r²SCAN+U predicts that Mo₁₃O₃₃ [No. 1] has an enthalpy of formation of -1.92 eV per atom.

HSE06 gives Ga₈Sb₇P [No. 216] an enthalpy of formation of -0.25 eV per atom.

r²SCAN+rVV10 gives Ta6W [R-3] an enthalpy of formation of -0.02 eV per atom.

r²SCAN predicts that Zr₃Tl₂Te₆ [No. 12] has an enthalpy of formation of -0.89 eV per atom.